Computed values

[HSE06 + spin-orbit coupling] monoclinic Au₂P₃ (C2/m), hole transport: Seebeck coefficient at 300 K (doping 1e+18 per cm³) = -12 μV/K, Seebeck coefficient at 300 K (doping 1e+19 per cm³) = 20 μV/K, Seebeck coefficient at 300 K (doping 1e+20 per cm³) = 70 μV/K, Seebeck coefficient at 300 K (doping 1e+21 per cm³) = 24 μV/K
[r2SCAN + spin-orbit coupling] defect chalcopyrite mercury gallium sulfide (I4̄), hole transport: Seebeck coefficient at 300 K (doping 1e+18 per cm³) = 680 μV/K, Seebeck coefficient at 300 K (doping 1e+19 per cm³) = 482 μV/K, Seebeck coefficient at 300 K (doping 1e+20 per cm³) = 292 μV/K, Seebeck coefficient at 300 K (doping 1e+21 per cm³) = 125 μV/K
[HSE06 + spin-orbit coupling] cubic yttrium sesquioxide, hole transport: Seebeck coefficient at 300 K (doping 1e+18 per cm³) = 761 μV/K, Seebeck coefficient at 300 K (doping 1e+19 per cm³) = 562 μV/K, Seebeck coefficient at 300 K (doping 1e+20 per cm³) = 364 μV/K, Seebeck coefficient at 300 K (doping 1e+21 per cm³) = 162 μV/K
[r2SCAN + spin-orbit coupling] Na5Y4Si4O16F (I-4), holes (remark: The holes are so heavy that they may hop rather than move in bands, which the calculation assumes): Seebeck coefficient at 300 K (doping 1e+18 per cm³) = 774 μV/K, Seebeck coefficient at 300 K (doping 1e+19 per cm³) = 576 μV/K, Seebeck coefficient at 300 K (doping 1e+20 per cm³) = 379 μV/K, Seebeck coefficient at 300 K (doping 1e+21 per cm³) = 192 μV/K
[HSE06 + spin-orbit coupling] tetragonal Au₂Ba₅O₈ (I4/mmm), hole transport: Seebeck coefficient at 300 K (doping 1e+18 per cm³) = 621 μV/K, Seebeck coefficient at 300 K (doping 1e+19 per cm³) = 423 μV/K, Seebeck coefficient at 300 K (doping 1e+20 per cm³) = 233 μV/K, Seebeck coefficient at 300 K (doping 1e+21 per cm³) = 89 μV/K
[HSE06 + spin-orbit coupling] hexagonal SSe₃W₂ (P6̄m2), hole transport: Seebeck coefficient at 300 K (doping 1e+18 per cm³) = 505 μV/K, Seebeck coefficient at 300 K (doping 1e+19 per cm³) = 308 μV/K, Seebeck coefficient at 300 K (doping 1e+20 per cm³) = 128 μV/K, Seebeck coefficient at 300 K (doping 1e+21 per cm³) = 26 μV/K
[HSE06 + spin-orbit coupling] 1T-titanium(IV) selenide (P3̄m1), hole transport: Seebeck coefficient at 300 K (doping 1e+18 per cm³) = -15 μV/K, Seebeck coefficient at 300 K (doping 1e+19 per cm³) = -14 μV/K, Seebeck coefficient at 300 K (doping 1e+20 per cm³) = 4 μV/K, Seebeck coefficient at 300 K (doping 1e+21 per cm³) = 18 μV/K
[r2SCAN + spin-orbit coupling] rhombohedral titanium disulphide (R3̄m), hole transport (remark: The undoped crystal's own electrons and holes change the coefficient by 10 μV/K or more up to 10¹⁹ per cm³ at 300 K, up to 10²⁰ at 600 K and up to 10²⁰ at 900 K, and the second set's often at heavier doping and lower temperature too. Those values hang on the gap, and on giving electrons and holes the same relaxation time. r2SCAN usually makes a gap too narrow. HSE06 gives these bands a gap of 0.61 eV): Seebeck coefficient at 300 K (doping 1e+18 per cm³) = 188 μV/K, Seebeck coefficient at 300 K (doping 1e+19 per cm³) = 226 μV/K, Seebeck coefficient at 300 K (doping 1e+20 per cm³) = 104 μV/K, Seebeck coefficient at 300 K (doping 1e+21 per cm³) = 36 μV/K